{"compound": "Mn₂Ge", "space_group": "Pnma", "method": "r2SCAN", "plasma frequency [eV]": 2.75, "rms Fermi velocity [×10⁵ m/s]": 2.64, "resistivity times mean free path [×10⁻¹⁶ Ω m²]": 18.5, "lowest plasma frequency [eV]": 2.35, "highest plasma frequency [eV]": 3.31, "resistivity times mean free path along best axis [×10⁻¹⁶ Ω m²]": 12.9}